First-principles data

| formula | case | method | remark | result |
|---|---|---|---|---|
| a free-standing (011) film of 8 cation layers cut from polar orthorhombic (Pca21) Hf0.5Zr0.5O2 | polar axis c, Hf and Zr in alternate planes, with 1 × (O added as a peroxide) on each face per 37 Å² cell, faces named by its polarization as cut | r2SCAN+rVV10 | not checked against measurements; the film left that phase as it relaxed, and what it became depends on the search | average bond length d_avg in cation layer 1 counted from the face on the positive side of the polarization 2.086 angstrom; average bond length d_avg in cation layer 2 counted from the face on the positive side of the polarization 2.160 angstrom; average bond length d_avg in cation layer 3 counted from the face on the positive side of the polarization 2.112 angstrom; average bond length d_avg in cation layer 4 counted from the face on the positive side of the polarization 2.124 angstrom; average bond length d_avg in cation layer 5 counted from the face on the positive side of the polarization 2.124 angstrom; average bond length d_avg in cation layer 6 counted from the face on the positive side of the polarization 2.112 angstrom |
| polar o-phase (Pca21) ZrO₂ (010) film with 6 layers of metal ions and vacuum on both sides | polar axis c, with 2 HF taken up on each face per 27 Å² cell | r2SCAN+rVV10 | not checked against measurements | mean bond length in cation plane 1 from each surface, averaged over both sides 2.120 angstrom; mean bond length in cation plane 2 from each surface, averaged over both sides 2.150 angstrom; mean bond length in cation plane 3 from each surface, averaged over both sides 2.150 angstrom |